In2RuCoLa6 (Fm-3m) / r2SCAN / colour CIELAB (L*) 77 / colour CIELAB (a*) -3 / colour CIELAB (b*) 5 / colour CIELAB (C*) 6
ZnPt4Mg2Si3 (P-4m2) / r2SCAN / colour CIELAB (L*) 82 / colour CIELAB (a*) 0.00 / colour CIELAB (b*) 4 / colour CIELAB (C*) 4
CoZr2 (Immm) / r2SCAN / colour CIELAB (L*) 80 / colour CIELAB (a*) 0.00 / colour CIELAB (b*) 2 / colour CIELAB (C*) 2
InZrCo2 (Fm-3m) / r2SCAN / colour CIELAB (L*) 74 / colour CIELAB (a*) -1 / colour CIELAB (b*) -4 / colour CIELAB (C*) 4
ZnCu2MgSr (Imm2) / r2SCAN / colour CIELAB (L*) 89 / colour CIELAB (a*) -3 / colour CIELAB (b*) 13 / colour CIELAB (C*) 13
PtRhRuW (Pmmm) / r2SCAN / colour CIELAB (L*) 85 / colour CIELAB (a*) 0.00 / colour CIELAB (b*) 0.00 / colour CIELAB (C*) 0.00
Pt2Ge5 (C2/c) / r2SCAN / colour CIELAB (L*) 81 / colour CIELAB (a*) 1 / colour CIELAB (b*) 1 / colour CIELAB (C*) 2
Ga4Ru4Y3 (I-43m) / r2SCAN / colour CIELAB (L*) 73 / colour CIELAB (a*) 3 / colour CIELAB (b*) -3 / colour CIELAB (C*) 4
CoFeNbTi (F-43m) / r2SCAN / colour CIELAB (L*) 78 / colour CIELAB (a*) -1 / colour CIELAB (b*) 1 / colour CIELAB (C*) 2
PdTi2N (Cmcm) / r2SCAN / colour CIELAB (L*) 78 / colour CIELAB (a*) 0.00 / colour CIELAB (b*) 0.00 / colour CIELAB (C*) 0.00
RuMoVNb (P4mm) / r2SCAN / colour CIELAB (L*) 83 / colour CIELAB (a*) 0.00 / colour CIELAB (b*) 3 / colour CIELAB (C*) 3
PdZr2Hf2 (C2/m) / r2SCAN / colour CIELAB (L*) 79 / colour CIELAB (a*) 2 / colour CIELAB (b*) 4 / colour CIELAB (C*) 4